[r²SCAN] Rb3ReH6 [Fm-3m, cubic]: V/N = 17.5 Å³/atom
[r²SCAN] Ni2AgCu2In [P-6m2]: V/N = 13.7 Å³/atom
[MACE-MPA-0 (machine-learned potential)] Fe8Ag [I4/mmm, tetragonal]: V/N = 12.6 Å³/atom
[PET-OMat-S (machine-learned potential)] niobium tin carbide MAX phase: V/N = 16.1 Å³/atom
[PET-OMat-S (machine-learned potential)] Ru4Ni5Pt [Amm2]: V/N = 12.5 Å³/atom
[GGA-PBEsol] BeTl2TiTe4 [Fmm2]: V/N = 28.3 Å³/atom
[MACE-MPA-0 (machine-learned potential)] ditantalum silicide (Ta2Si) [I4/mcm, tetragonal], ε_[110] = +0.8%, uniaxial: V/N = 16.2 Å³/atom
[r²SCAN] Pd7PbP2 [I4/mmm, tetragonal]: V/N = 15.9 Å³/atom